Calculated properties

With r2SCAN shifted to the HSE06 gap, we obtain for lithium tantalum selenide (LiTaSe$_3$) (No. 5) a RI (long-wavelength limit) of 3.19, a high-frequency dielectric constant of 10.2, a real refractive index (589 nm) of 2.88, a double refraction at long wavelengths of 0.971, a birefringence at 589 nm of 1.139 and a threshold energy for direct absorption of 1 per micrometer of 1.27 eV.
Calculations on Zn$_2$(O$_2$)(SeO$_4$)$_2$ (No. 14) with r2SCAN shifted to the HSE06 gap yield a RI (long-wavelength limit) of 1.66, a high-frequency dielectric constant of 2.74, a real refractive index (589 nm) of 1.68, a double refraction at long wavelengths of 0.061, a birefringence at 589 nm of 0.064 and a reciprocal dispersive power of 46.
With r2SCAN+rVV10 shifted to the HSE06 gap, we obtain for C$_5$H$_9$N$_2$O$_8$Yb (No. 20) a RI (long-wavelength limit) of 1.53, a high-frequency dielectric constant of 2.36, a real refractive index (589 nm) of 1.55, a double refraction at long wavelengths of 0.052, a birefringence at 589 nm of 0.054 and a reciprocal dispersive power of 69.
With r2SCAN shifted to the HSE06 gap + spin-orbit coupling, we obtain for Na$_2$Li$_8$U$_{11}$W$_2$O$_{44}$ (No. 2) a RI (long-wavelength limit) of 2.04, a high-frequency dielectric constant of 4.18, a real refractive index (589 nm) of 2.11, a double refraction at long wavelengths of 0.052, a birefringence at 589 nm of 0.055 and a reciprocal dispersive power of 20.
With r2SCAN shifted to the HSE06 gap, we obtain for InGa2F9 (P321) a RI (long-wavelength limit) of 1.46, a high-frequency dielectric constant of 2.13, a real refractive index (589 nm) of 1.47, a double refraction at long wavelengths of 0.011, a birefringence at 589 nm of 0.012 and a reciprocal dispersive power of 86.
With r2SCAN shifted to the HSE06 gap + spin-orbit coupling, we obtain for RbPb$_2$P$_5$O$_{15}$ (No. 7) a RI (long-wavelength limit) of 1.72, a high-frequency dielectric constant of 2.95, a real refractive index (589 nm) of 1.74, a double refraction at long wavelengths of 0.012, a birefringence at 589 nm of 0.013 and a reciprocal dispersive power of 44.
With r2SCAN shifted to the HSE06 gap, we obtain for BaAl4O7 (Pmn21) a RI (long-wavelength limit) of 1.64, a high-frequency dielectric constant of 2.69, a real refractive index (589 nm) of 1.65, a double refraction at long wavelengths of 0.005, a birefringence at 589 nm of 0.006 and a reciprocal dispersive power of 60.
With r2SCAN shifted to the HSE06 gap, we obtain for Ba(N$_3$)$_2$ (No. 11) a RI (long-wavelength limit) of 1.88, a high-frequency dielectric constant of 3.52, a real refractive index (589 nm) of 1.93, a double refraction at long wavelengths of 0.523, a birefringence at 589 nm of 0.578 and a reciprocal dispersive power of 25.